Simulation summary

- H impurity at the (11-24) symmetric tilt boundary with [1-100] tilt axis in hexagonal close-packed Ru, ground-state interstitial site, Γ = 1/0.65 atoms/nm²: DFT (r2SCAN) (remark: this method missed its lab check) segregation energy relative to an interstitial site in bulk Ru (negative = favorable segregation) -0.40 eV
- carbon segregated at the Ru(0001)∥Ta-terminated WC-type TaN(0001) coincidence interface, one impurity atom per 1.01 nm², near-coincidence match of 16:13 surface cells, in-plane rotation 13.9°, misfit accommodated by straining TaN 2.2% and 2.2%: DFT (PBEsol) (remark: not checked against measurements; an idealized interface, with no sites tried inside the TaN) ΔE_seg for the lowest-energy segregation site, bulk Ru interstitial reference (negative = attractive) -2.26 eV
- C at the Ru/TiN coincidence phase boundary, (0001) plane of Ru against the Ti-terminated (111) plane of TiN, one impurity atom per 1.01 nm², near-coincidence match of 16:13 surface cells, in-plane rotation 13.9°, misfit accommodated by straining TiN 0.3% and 0.3%: RPBE (remark: not checked against measurements; an idealized interface, with no sites tried inside the TiN) ΔE_seg for the lowest-energy segregation site, bulk Ru interstitial reference (negative = attractive) -1.82 eV